Calculated properties

[HSE06] bixbyite In2O3 in Ia-3, vacancy on O's site, charge +2 (remark: a lower structure may have been missed; this charge state may not be the stable one): distance from the vacant site to In (the nearest In) = 2.32 Å, distance from the vacant site to In (the 2nd nearest In) = 2.37 Å, distance from the vacant site to In (the 3rd nearest In) = 2.39 Å, distance from the vacant site to In (the 4th nearest In) = 2.49 Å, distance from the vacant site to O (the nearest O) = 2.53 Å, distance from the vacant site to O (the 2nd nearest O) = 2.61 Å